Simulation summary

Formula  System  Functional  Remark  Result
bare Ru(0001)  H2 adsorbed on a full inhibitor layer of hexafluoroacetylacetone (enol) (bound by Hhfac → C5HO2F6* + ½ H2; 2.5 per nm²), 1.57 nm² cell, gas at 10 Pa  transition-state theory on r2SCAN+rVV10  this method missed its lab check on layers' densities and losses; the adsorbed molecule has a nearly broken bond  common logarithm of the fraction of sites occupied by the intact molecule at equilibrium at 250 °C, disregarding reactions -7.9
amorphous Ta2O5 with 4.7×10¹⁴ OH/cm²  MoO2Cl2 adsorbed on a full inhibitor layer of butanethiol (bound by BuSH + OH* → C4H9S* + H2O; 3.1 per nm²), 10 Pa gas pressure, 1.27 nm² cell  transition-state theory on r2SCAN+rVV10  not checked against measurements; one patch of a glass that a learned potential made; the slab has a lower form; with estimated vibrations  common logarithm of the fraction of sites occupied by the intact molecule at equilibrium at 400 °C, disregarding reactions -7.4